Calculated properties

4H-SiC (space group P63mc), Te on C's site, 4H polytype, quasi-cubic (k) C site, charge +2, no free-carrier scattering, 1e20 defects/cm³, averaged over directions; r²SCAN + T-matrix and Boltzmann transport (remark: this method missed its lab check on dopants that give free carriers; the defect's scattering is probably a little low); phononic thermal conductivity kph at 200 K: 204 W m⁻¹ K⁻¹; phononic thermal conductivity kph at 400 K: 110 W m⁻¹ K⁻¹; phononic thermal conductivity kph at 600 K: 79.6 W m⁻¹ K⁻¹